Computed values

## FrCdP in P4/nmm, (100) surface, 6.7 Å film
HSEsol+SOC results
CBM depth below vacuum: 2.7 eV

## Ag$_2$PtF$_6$ in R$\bar{3}$, zinc substituting for silver, 1 in 8
DD-r²SCANH results
calculated widest DOS gap near the Fermi level E$_F$: 2.809 eV
total magnetization of the cell: 1 μ_B
highest spin magnetic moment among all atomic sites: 0.254 μ_B